Calculated properties

## amorphous In-Ga-Zn oxide (In:Ga:Zn = 1:3:2), O atom (bonded to 1 In, 1 Ga and 2 Zn at 1.88 to 2.27 Å), defect-free, quenched sample 6
r2SCAN with semicore states results
remark: such values missed their lab check; a learned potential made the glass
quadrupole coupling C_Q of ¹⁷O: 3.11 MHz

## amorphous ternary oxide containing gallium and zinc in a mole ratio of 5 to 1, O atom (bonded to 3 Ga at 1.79 to 1.93 Å), non-defective cell, melt-quench realization 6
r2SCAN with semicore states results
remark: such values missed their lab check; a learned potential made the glass
quadrupole coupling C_Q of ¹⁷O: 4.62 MHz

## amorphous In-Ga oxide (In:Ga = 1:1), O atom (neighbours Ga at 1.90 Å (which has 4 O), Ga at 1.93 Å (4 O), Ga at 1.98 Å (5 O); 2.38 Å from the defect) at an O vacancy (charge 0; the missing O was bonded to 3 Ga; nearest metals Ga at 1.5 Å, Ga at 1.6 Å, Ga at 2.4 Å, In at 3.4 Å and Ga at 3.4 Å)
HSE06 on r2SCAN geometries results
remark: such values missed their lab check; a learned potential made the glass
quadrupole coupling C_Q of ¹⁷O: 4.95 MHz
field-gradient asymmetry η: 0.44

## amorphous ternary oxide containing indium and zinc in a mole ratio of 1 to 1, O atom (bonded to 2 In and 1 Zn; 3.98 Å from the defect) at an O vacancy with one H 2.2 Å away (charge -1; as H on metal; the missing O was bonded to 2 In and 1 Zn; the metals nearest to the vacant site are Zn at 1.7 Å, In at 1.7 Å, In at 1.9 Å, Zn at 3.1 Å and Zn at 3.5 Å)
LAK on r2SCAN geometries results
remark: such values missed their lab check; a learned potential made the glass; it may ionize in a larger cell; metals trap two of the electrons, and in HSE06 such forms are almost never as stable as charge +1
quadrupole coupling C_Q of ¹⁷O: 4.87 MHz

## In2O3 in the amorphous state, O atom (bonded to 3 In; 2.87 Å from the defect) at two interstitial H from a split H2 (charge 0; as one H on metal and a hydroxyl; the metals nearest to either H are In at 1.9 Å, In at 2.1 Å, In at 2.6 Å, In at 2.6 Å and In at 3.1 Å)
HSE06 on r2SCAN geometries results
remark: such values missed their lab check; a learned potential made the glass; includes a lasting rearrangement of the glass
quadrupole coupling C_Q of ¹⁷O: 5.57 MHz

## amorphous ternary oxide containing gallium and zinc in a mole ratio of 2 to 1, O atom (bonded to 2 Ga and 1 Zn at 1.82 to 2.03 Å) (the higher in coupling of 2 such), non-defective cell, melt-quench realization 3
r2SCAN with semicore states results
remark: such values missed their lab check; a learned potential made the glass
quadrupole coupling C_Q of ¹⁷O: 5.72 MHz

## non-crystalline In–Ga–Zn oxide with [In]:[Ga]:[Zn] = 2:1:2, O atom (neighbours Ga at 1.93 Å (which has 4 O), Ga at 1.93 Å (4 O), Zn at 2.00 Å (4 O), Zn at 2.05 Å (2 O); 2.86 Å from the defect) at an O vacancy with one H 2.2 Å away (charge -1; as H on metal; the missing O was bonded to 2 In and 1 Zn; the metals nearest to the vacant site are Zn at 1.7 Å, In at 2.0 Å, In at 2.4 Å, Zn at 2.9 Å and Ga at 3.5 Å)
HSE06 on r2SCAN geometries results
remark: such values missed their lab check; a learned potential made the glass; metals trap two of the electrons, and in HSE06 such forms are almost never as stable as charge +1
quadrupole coupling C_Q of ¹⁷O: 1.54 MHz
field-gradient asymmetry η: 0.76

## amorphous ternary oxide containing indium and gallium in a mole ratio of 2 to 1, O atom (bonded to 2 In and 1 Ga at 1.82 to 2.08 Å), non-defective cell, melt-quench realization 8
r2SCAN with semicore states results
remark: such values missed their lab check; a learned potential made the glass
quadrupole coupling C_Q of ¹⁷O: 5.77 MHz

## amorphous ternary oxide containing gallium and zinc in a mole ratio of 1 to 1, O atom (bonded to 2 Ga and 1 Zn; 3.31 Å from the defect) at an O vacancy holding one H (charge +1; as H on metal; the missing O was bonded to 2 Ga and 2 Zn; nearest metals Ga at 1.8 Å, Ga at 2.1 Å, Zn at 2.4 Å, Zn at 2.4 Å and Zn at 3.5 Å)
LAK on r2SCAN geometries results
remark: such values missed their lab check; a learned potential made the glass
quadrupole coupling C_Q of ¹⁷O: 5.03 MHz

## non-crystalline In–Ga–Zn oxide with [In]:[Ga]:[Zn] = 2:3:1, O atom (bonded to 2 In, 1 Ga and 1 Zn; to 1 In, 1 Ga and 1 Zn without the defect; 3.42 Å from the defect) at an O vacancy with one H 3.9 Å away (charge -1; as H on metal; the missing O was bonded to 1 In, 2 Ga and 1 Zn; the metals nearest to the vacant site are Zn at 1.5 Å, Ga at 1.8 Å, Ga at 2.1 Å, Zn at 2.6 Å and In at 3.6 Å)
DFT-r2SCAN results
remark: such values missed their lab check; a learned potential made the glass; metals trap two of the electrons, and in HSE06 such forms are almost never as stable as charge +1
quadrupole coupling C_Q of ¹⁷O: 3.48 MHz
field-gradient asymmetry η: 0.35

## amorphous ternary oxide containing indium and gallium in a mole ratio of 1 to 2, O atom (bonded to 3 In and 1 Ga; 3.66 Å from the defect) at an O vacancy holding two H (charge 0; as two H on metals; the missing O was bonded to 3 Ga; nearest metals Ga at 1.9 Å, Ga at 2.3 Å, Ga at 2.4 Å, Ga at 2.9 Å and Ga at 3.0 Å)
DFT-r2SCAN results
remark: such values missed their lab check; a learned potential made the glass
quadrupole coupling C_Q of ¹⁷O: 1.65 MHz
field-gradient asymmetry η: 0.79

## non-crystalline In–Ga–Zn oxide with [In]:[Ga]:[Zn] = 4:2:3, O atom (bonded to 1 In and 3 Zn; 3.09 Å from the defect) at interstitial H (charge -1; as H on metal; nearest metals Zn at 1.6 Å, In at 2.0 Å, Zn at 2.7 Å, Zn at 2.8 Å and Zn at 3.1 Å)
HSE06 on r2SCAN geometries results
remark: such values missed their lab check; a learned potential made the glass; usually not the lowest form at this charge; includes a lasting rearrangement of the glass
quadrupole coupling C_Q of ¹⁷O: 2.99 MHz